Formula  Space group  Method  Magnetization M [μB per atom]
LiIn9SnSe4S12  Pmm2  r²SCAN+rVV10  0.0